An O atom (neighbours Ga at 1.95 Å (which has 4 O), Ga at 1.99 Å (5 O), Zn at 2.01 Å (4 O), In at 2.23 Å (5 O)) in a-InGaZnO4 model prepared by cooling at 270 K/ps (quenched sample no. 4, free of defects, convolved with a 1 eV broadening function, energies calibrated on the observed peak of ZnO) was studied in r2SCAN with half a core hole (remark: such values missed their lab check; a learned potential made the glass), where its onset of the O K-edge absorption (where the cross-section reaches 0.25 Mb) equals 532.22 eV, its centroid of the O K-edge absorption (over 528 to 548 eV) equals 539.18 eV, its peak energy of the O K-edge absorption (1st of 4 peaks) equals 533.8 eV, its peak energy of the O K-edge absorption (2nd of 4 peaks) equals 535.1 eV, its peak energy of the O K-edge absorption (3rd of 4 peaks) equals 538.8 eV and its peak energy of the O K-edge absorption (4th of 4 peaks) equals 545.1 eV.